Calculated properties

compound  system  functional  remark  upper edge of the ALD window within the scanned range of 50 to 400 °C [°C]
Rh(acac)(cod)/HCOOH thermal ALD process for Rh on Rh(211)  doses: 10 Pa for 2 s then 100 Pa for 10 s, with 5 s purges, acac: acetylacetonate, cod: 1,5-cyclooctadiene  a mean-field microkinetic model on optB88-vdW//rev-vdW-DF2 (worse than guessing on published processes)  this model missed its lab check; every site acts as a step edge in the model; the precursor already loosens a ligand as it lands; the model has no sink for the precursor's carbon, so any that stays limits growth; no sign that the precursor is stable  400
CpNi(allyl)/O3 thermal ALD process for Ni on a Ni(111) surface  doses: 10 Pa for 2 s then 100 Pa for 10 s, with 5 s purges  a mean-field microkinetic model on r²SCAN+rVV10//rev-vdW-DF2 (worse than guessing on published processes)  this model missed its lab check; the growth of metal is probably false, as such processes give oxides; the model has no sink for the precursor's carbon, so any that stays limits growth; no sign that the precursor is stable; saturation is unsure, as dense layers rebuild the surface  400
thermal ALD of Cu on Cu(111) from Cu(hfac)2, then Al(CH3)3  doses: 10 Pa for 2 s then 100 Pa for 10 s, with 5 s purges, hfac: hexafluoroacetylacetonate  a mean-field microkinetic model on optB88-vdW//rev-vdW-DF2 (worse than guessing on published processes)  this model missed its lab check; the window may not be saturated; the precursor already loosens a ligand as it lands; the model has no sink for the precursor's carbon, so any that stays limits growth; no sign that the precursor is stable  100
Pt(CH3)2(cod)/HI/H2 thermal ALD of Pt on Pt(111)  doses: 10 Pa for 2 s then 100 Pa for 10 s then 100 Pa for 10 s, with 5 s purges, cod: 1,5-cyclooctadiene  a mean-field microkinetic model on r²SCAN+rVV10//rev-vdW-DF2 (worse than guessing on published processes)  this model missed its lab check; the precursor already loosens a ligand as it lands; the model has no sink for the precursor's carbon, so any that stays limits growth; no sign that the precursor is stable  400